First-principles data

formula  system  method  binding energy relative to the valence band maximum [eV]  XPS chemical shift [eV]  initial-state component of the XPS chemical shift [eV]  BE shift due to core-hole screening [eV]
luzonite-type In$_{0.25}$Ga$_{0.75}$As  Ga 2p photoelectron line, reference: gallium, in space group 64  r2SCAN meta-GGA  1116.69  0.29  -0.27  0.56